Calculations on fluorite CaF2 (-1.5% biaxial strain in the (110) plane) with HSE06 yield an electron band mass of 0.55 m0.